Cs2Rb in P42/mnm by DFT (r2SCAN) => net magnetization 0.00 μ_B/atom
Li53N18H in P3m1 by hybrid DFT (HSE06) => net magnetization 0.00 μ_B/atom
ordered Mg0.5Hg0.5Te in R3m by r²SCAN+rVV10 => net magnetization 0.00 μ_B/atom
CsSc18Te21 in P-62m by r²SCAN+rVV10 => net magnetization 0.00 μ_B/atom